Computed values

Ce2UN4 (Pbam) by r²SCAN => product of resistivity and electron mean free path along the least favourable axis 87.0 ×10⁻¹⁶ Ω m², charge-current spin polarization Pj 100 %
BaGaPZn2 (I4mm, no. 107) by r²SCAN => Drude plasma frequency 3.13 eV, √⟨v_F²⟩ 7.09 ×10⁵ m/s, ρλ 37.1 ×10⁻¹⁶ Ω m², minimum plasma frequency 2.38 eV, highest plasma frequency ωp in any direction 3.44 eV, figure of merit ρλ along the optimal transport axis 31.6 ×10⁻¹⁶ Ω m²
Cr3V4 (R-3m, no. 166) by r2SCAN with spin–orbit coupling => magnetocrystalline anisotropy energy per unit volume 0.19 MJ/m³, magnetic anisotropy energy (MAE) 0.026 meV per magnetic atom
Na2LiAsSe4 (I-4) by r2SCAN+rVV10 => E above hull 27 meV atom⁻¹, E_coh per atom 3.04 eV atom⁻¹, density ρ 3.67 g/cm^3
Rh4ScZn8 (I4/mmm, no. 139) by r²SCAN => Drude plasma frequency 4.74 eV, √⟨v_F²⟩ 6.29 ×10⁵ m/s, ρλ 14.7 ×10⁻¹⁶ Ω m², minimum plasma frequency 3.59 eV, highest plasma frequency ωp in any direction 5.22 eV, figure of merit ρλ along the optimal transport axis 12.3 ×10⁻¹⁶ Ω m²
Al2MnRh (P4/mmm, no. 123) by r²SCAN => perceptual lightness L* 78, a* 2, CIELAB b* 4, metric chroma C*ab 4
Bi2Pb2STe4 (P-3m1, no. 164) by r2SCAN+rVV10 => elastic tensor component C11 75.2 GPa, elastic tensor component C12 21.1 GPa, elastic tensor component C13 23.2 GPa, elastic tensor component C33 41.1 GPa, elastic tensor component C44 25.3 GPa, elastic tensor component C14 -12.3 GPa
MnNiO7P2 (C2, no. 5) by r2SCAN+U => electron effective mass m* 12.00 m0